r2SCAN+rVV10 with HSE06 band edges run on cubic InSb (110)/tetragonal ZnF₂ (100) heterojunction finished: valence band offset (film relative to the substrate) = 4.98 eV, conduction band offset (film relative to the substrate) = -1.08 eV
r2SCAN+rVV10 run on P63mc ZnS(0001)A [4H polytype] on Fm-3m Xe(111) finished: work of separation = 0.113 J/m^2, smallest cross-interface atomic separation = 3.81 Å, interface dipole = 0.175 eV
r2SCAN+rVV10 run on tetragonal Ba₄As₂O (001) grown on SiO₂ (001) (I-42d), lattice match 3 finished: smallest cross-interface atomic separation = 2.30 Å, interface dipole = -2.35 eV
r2SCAN+rVV10 with HSE06 band edges run on hexagonal Sr (0001) on cubic ZnS (110) (remark: this method failed a lab check: a barrier's change between two metals on one substrate) finished: Schottky barrier Φn = 0.763 eV, Schottky barrier Φp = 2.64 eV
r2SCAN+rVV10 run on orthorhombic PbZrO₃ (100) grown on orthorhombic SrZrO₃ (001), lattice match 3 finished: work of separation = 0.970 J/m^2, smallest cross-interface atomic separation = 2.06 Å, interface dipole = 0.230 eV
r2SCAN+rVV10 run on orthorhombic GeSe (001) grown on orthorhombic Y₃TaO₇ (100) finished: work of separation = 1.11 J/m^2, smallest cross-interface atomic separation = 1.87 Å, interface dipole = 2.62 eV
r2SCAN+rVV10 run on P-3m1 BaMg2As2(0001) on I4/mmm Pr2O2Te(103) finished: work of separation = 1.06 J/m^2, smallest cross-interface atomic separation = 1.91 Å, interface dipole = 0.263 eV
r2SCAN+rVV10 run on body-centered tetragonal In (001) grown on C15 NdPt₂ (111), lattice match 4 finished: work of separation = 2.58 J/m^2, smallest cross-interface atomic separation = 2.68 Å, contact potential difference Φ(film) − Φ(substrate) = 0.138 eV
DD-RSH-CAM with spin-orbit coupling run on smithsonite (ZnCO3) (R-3c) finished: calculated smallest vertical gap relative to the band gap Eg, both from DD-RSH-CAM = 0.86 eV
r2SCAN+rVV10 run on cubic SrMg (111) grown on tetragonal SrAu₂O₄ (100) (remark: this method failed a lab check: work of separation) finished: work of separation = 4.90 J/m^2
r2SCAN+rVV10 run on orthorhombic AuSn₄ (001) grown on cubic K₂PdCl₆ (111) finished: smallest cross-interface atomic separation = 2.48 Å, interface dipole = -1.74 eV
r2SCAN+rVV10 run on orthorhombic SrRuO₃ (010) grown on ZrSi2-type HfGe₂ (010) finished: work of separation = 5.24 J/m^2, smallest cross-interface atomic separation = 1.99 Å, contact potential difference Φ(film) − Φ(substrate) = 0.776 eV
r2SCAN+rVV10 with HSE06 band edges run on Fd-3m SrPd2(100) on I-42m Cu2ZnGeS4(001) (remark: this method failed a lab check: a barrier's change between two metals on one substrate) finished: Schottky barrier Φn = 0.272 eV, Schottky barrier Φp = 1.39 eV
r2SCAN+rVV10 with HSE06 band edges run on fcc Al (100) on monoclinic YTaO₄ (010), lattice match 3 (remark: this method failed a lab check: a barrier's change between two metals on one substrate) finished: Schottky barrier Φn = 0.443 eV, Schottky barrier Φp = 5.19 eV
r2SCAN+rVV10 with HSE06 band edges run on fcc Cu (110) on orthorhombic Rh₂S₃ (010) (remark: this method failed a lab check: a barrier's change between two metals on one substrate) finished: Schottky barrier Φn = 0.506 eV, Schottky barrier Φp = 0.639 eV
r2SCAN+rVV10 with HSE06 band edges run on cubic C (111)/trigonal Sm₂O₂S (0001) heterojunction, lattice match 2 (remark: 4f levels left out) finished: valence band offset (film relative to the substrate) = 1.05 eV, conduction band offset (film relative to the substrate) = 2.42 eV